{"compound": "isolated slab with 6 metal-atom layers built from bulk P21/c HfO2 in the (011) orientation", "system": "unpassivated", "method": "r2SCAN+rVV10", "remark": "not checked against measurements", "mean bond length of O bound to 2 cations (at the surface) [Å]": 1.97, "mean Bader charge of O bound to 2 cations (at the surface) [e]": -1.22, "mean bond length of O bound to 3 cations (at the surface) [Å]": 2.11, "mean Bader charge of O bound to 3 cations (at the surface) [e]": -1.32}
{"compound": "a free-standing (001) film of 8 cation layers cut from antipolar orthorhombic (Pbca) ZrO2", "system": "indexed on a 10.1 × 5.3 × 5.1 Å cell, bare", "method": "r2SCAN+rVV10", "remark": "not checked against measurements", "mean bond length of O bound to 2 cations (at the surface) [Å]": 2.00, "mean Bader charge of O bound to 2 cations (at the surface) [e]": -1.26, "mean bond length of O bound to 3 cations (at the surface) [Å]": 2.14, "mean Bader charge of O bound to 3 cations (at the surface) [e]": -1.33, "mean bond length of O bound to 4 cations (at the surface) [Å]": 2.25, "mean Bader charge of O bound to 4 cations (at the surface) [e]": -1.36}
{"compound": "unsupported 8-cation-layer Hf0.5Zr0.5O2 (110) slab cleaved from the tetragonal P42/nmc phase", "system": "indexed with a = 3.6 Å, b = 3.6 Å, c = 5.2 Å, alternating Hf/Zr layers, no adsorbates", "method": "r2SCAN+rVV10", "remark": "not checked against measurements; it may have no barrier to the lower form; only metastable", "mean bond length of O bound to 2 cations (at the surface) [Å]": 2.03, "mean Bader charge of O bound to 2 cations (at the surface) [e]": -1.27, "mean bond length of O bound to 3 cations (at the surface) [Å]": 2.08, "mean Bader charge of O bound to 3 cations (at the surface) [e]": -1.32, "mean bond length of O bound to 4 cations (at the surface) [Å]": 2.25, "mean Bader charge of O bound to 4 cations (at the surface) [e]": -1.35}
{"compound": "free-standing GeO2(100) thin film (rutile, P42/mnm, 10 cation layers)", "system": "unpassivated", "method": "r2SCAN+rVV10", "remark": "not checked against measurements", "mean bond length of O bound to 2 cations (at the surface) [Å]": 1.81, "mean Bader charge of O bound to 2 cations (at the surface) [e]": -1.17, "mean bond length of O bound to 3 cations (at the surface) [Å]": 1.93, "mean Bader charge of O bound to 3 cations (at the surface) [e]": -1.27}